When BaCaMgP2 [#36] (start: r²SCAN, carriers: electrons) is calculated with G₀W₀@r2SCAN, the G₀W₀ conduction-band effective mass in the light-mass direction is 0.20 m_e, the G₀W₀ conduction-band effective mass in the heavy-mass direction is 1.15 m_e, the assured DOS mass md* for electrons from G₀W₀ is 0.55 m_e, the G₀W₀ conduction-band complexity factor is 1.5 and the assured G₀W₀ conduction-band complexity factor is 1.5.